Calculated properties

Task: estimate the PBE+D3(BJ) result for gamma-trisilicon tetranitride (space group Fd-3m) (remark: doubtful: it includes the strain energy of another functional's geometry).
Answer: energy relative to the I-43d structure 3.27 meV/atom